First-principles data

Zr3Co5CuSn3 (P3m1) / r2SCAN meta-GGA / magnetic moment: 0.0 μB per atom
MgGeTeO6 (P312) / r2SCAN meta-GGA / magnetic moment: 0.0 μB per atom
AgS (P3̄m1, no. 164) / r2SCAN+D4 / magnetic moment: 0.0 μB per atom
CsLiO₃Pb (P2₁/m, no. 11) / r2SCAN+rVV10 / magnetic moment: 0.0 μB per atom
YNi2Ge2 (I4/mmm) / r2SCAN+rVV10 / magnetic moment: 0.0 μB per atom
EuO₈Re₂ (P3̄m1, no. 164) / r2SCAN+rVV10 / magnetic moment: 0.6 μB per atom
BeCoRe (Imma, no. 74) / r2SCAN meta-GGA / magnetic moment: 0.3 μB per atom
BaCo₄O₁₂Ra₃ (Imm2, no. 44) / r2SCAN+U (remark: the magnetic order is undecided) / magnetic moment: 0.0 μB per atom